First-principles data

Formula & Space group & Case & Functional & Remark & Result & experiment \\
\hline
ZrNbIr$_{10}$ & No. 12 & - & BEEF-vdW & - & volume 15 A^3/atom & - \\
MgCd$_{3}$S$_{2}$Se$_{2}$ & No. 8 & - & hybrid DFT (HSE06) & - & volume 27 A^3/atom & - \\
Fe2Ni5 & C2/c & (110) surface, 8.0 Å film & hybrid DFT (HSE06) & - & work function 4.2 eV & - \\
NbCr$_{2}$Se$_{6}$ & No. 12 & - & rVV10 & - & bulk modulus K 43 GPa & - \\
RbZnP & No. 187 & - & DFT-PBEsol & - & directional harmonic mean hole mass ⟨1/m$_{h}$*⟩⁻¹ 0.241 m₀; G$_{VRH}$ 26.85 GPa; Young's modulus E in the Hill approximation 65.71 GPa; elastic constant C$_{11}$ 112.1 GPa; elastic constant C$_{12}$ 32.84 GPa & - \\
MnGa$_{3}$ & No. 136 & - & DFT (r2SCAN) & - & density of states within about 0.4 eV of the Fermi energy 0.175 states/eV per atom; spin polarisation near the Fermi level -1.33 %; largest single-site spin moment (m$_{max}$) 1.185 Bohr magnetons & - \\
Rh3CuAl4 & Pmmm & Ni substituting for Cu, 1 in 4 & hybrid DFT (HSE06) & - & density of states within about 0.4 eV of the Fermi energy 0.300 states/eV per atom & - \\
(11$\bar{2}$0)-oriented HfZr$_{2}$MoC$_{4}$ surface & No. 160 & 6.5 Å film & MACE-MPA-0 (machine-learned potential) & - & surface energy 2.7 J/m² & - \\
Cd3Zn2S3Te2 & I-4m2 & (100) surface, 8.4 Å film & DFT (r2SCAN) & - & computed smallest direct gap 1.421 eV & - \\
Hf$_{5}$Ga$_{6}$ & No. 65 & neutral V$_{Hf}$ center (site 2 of 3), 44-atom cell, Hf-rich & DFT (r2SCAN) & - & energy of formation 3.3 eV & - \\
CaRuAsF & P4/nmm & - & vdW-DF3-opt1 & doubtful: it includes the strain energy of another functional's geometry & formation energy -1.9 eV atom⁻¹ & - \\
Ga$_{4}$AlAsSb$_{4}$ & No. 44 & neutral V$_{Ga}$ center (site 1 of 4), 30-atom cell, from the pure elements & r²SCAN+rVV10 & doubtful: it includes the strain energy of another functional's geometry & energy of formation 3.0 eV & - \\
Ta$_{2}$W$_{3}$Si$_{10}$ & No. 12 & - & OFR2 & doubtful: it includes the strain energy of another functional's geometry & formation energy -0.3 eV atom⁻¹ & - \\
KNa2P & Fm-3m & (110) surface, 5.1 Å film & HSE12s & - & IP 2.4 eV & - \\
Y$_{8}$O$_{5}$N & No. 21 & - & TM & doubtful: it includes the strain energy of another functional's geometry & formation energy -2.4 eV atom⁻¹ & - \\
(010)-oriented VTaO$_{4}$ surface & No. 14 & 9.4 Å film & DFT (LDA) & - & surface energy 1.6 J/m² & - \\
V2Ir3Al & P4/mmm & (110) surface, 7.9 Å film & DFT-PBEsol & - & surface energy 3.1 J/m² & - \\
gamma-InSe & - & Au$_{In}$ center (site 2 of 2), 1 in 14 & DSH & - & computed gap between the highest occupied and lowest unoccupied levels 1.036 eV & - \\
Ba$_{3}$SrNb$_{2}$O$_{9}$ & No. 164 & - & evGW@r²SCAN & - & computed widest gap in the density of states around E$_{F}$ 5.272 eV; computed gap between the highest occupied and lowest unoccupied levels 5.272 eV & - \\
Mg$_{2}$Ni$_{3}$B & No. 166 & - & DFT-PBEsol & - & density of states within about 0.4 eV of the Fermi energy 0.476 states/eV per atom & - \\
(100)-oriented Au$_{6}$In$_{2}$Sn surface & No. 12 & 4.3 Å film & hybrid DFT (HSE06) & doubtful & work function 4.2 eV & - \\
Mg$_{6}$MnFeO$_{8}$ & No. 123 & N$_{O}$ center (next to 6 Mg), 1 in 16 & DFT (r2SCAN) & - & lattice constant a 4.258 Å; unit-cell edge length c 8.499 Å; mean distance between the dopant and its 6 nearest neighbours 2.079 Å; relative change in volume per atom 0.115 % & - \\
In$_{8}$Al & - & film with its surfaces parallel to the (100) planes, about 10 Å thick & hybrid DFT (HSE06) & - & density of states within about 0.2 eV of the Fermi energy 0.411 states/eV per atom & - \\
Rb$_{2}$NaHgF$_{6}$ & No. 87 & Cs$_{Rb}$ center, 25% Cs & DFT-PBEsol & doubtful: the average over energy may be far from the value at the Fermi level itself, and can even change the other way & density of states within about 0.4 eV of the Fermi energy 0.504 states/eV per atom & - \\
CaSn$_{2}$S$_{5}$ & No. 59 & 2D slab, 2 layers & GW (G0W0 from PBEsol) & - & computed band-gap energy 2.8 eV & - \\
(10$\bar{1}$1)-oriented BaMg$_{2}$P$_{2}$O$_{8}$ surface & No. 147 & 8.0 Å film & DFT (r2SCAN) & - & E$_{vac}$ − E$_{CBM}$ 1.5 eV & - \\
CuNb$_{2}$O$_{6}$ & No. 2 & - & hybrid DFT (HSE06) & not the ground state & computed widest gap in the density of states around E$_{F}$ 3.400 eV; computed gap between the highest occupied and lowest unoccupied levels 3.400 eV; largest single-site spin moment (m$_{max}$) 0.774 Bohr magnetons & CuNb2O6 (phase not stated): band gap = 1.9 eV (powder, p-type, solution combustion synthesis, calcined at 600 C) \\
CaIn$_{2}$Ge$_{2}$ & No. 164 & La$_{Ca}$ center, 1 in 6 & DFT (r2SCAN) & - & lattice constant a 4.473 Å; unit-cell edge length c 7.287 Å; mean distance between the dopant and its 6 nearest neighbours 3.132 Å; relative change in volume per atom 0.713 % & - \\
MgZn3S2Te2 & Pm & As substituting for Te (next to 2 Mg and 2 Zn), 12.5% As & DFT-PBEsol & doubtful: the moment doesn't fit the electron count, so bands are partly filled on this k-mesh & total spin magnetic moment of the cell 0.556 Bohr magnetons; largest single-site spin moment (m$_{max}$) 0.122 Bohr magnetons & - \\
SrPb$_{2}$SnO & No. 123 & - & optPBE-vdW & - & volume 27 A^3/atom & - \\
Ca$_{6}$Pt$_{5}$Au & No. 71 & neutral O$_{i}$ center, 24-atom cell & DFT (r2SCAN) & - & density of states within about 0.4 eV of the Fermi energy 0.227 states/eV per atom & - \\
(10$\bar{1}$0)-oriented Sc$_{6}$ZnBi$_{2}$ surface & No. 189 & 20.2 Å film & DFT-PBEsol & - & surface energy 1.1 J/m² & - \\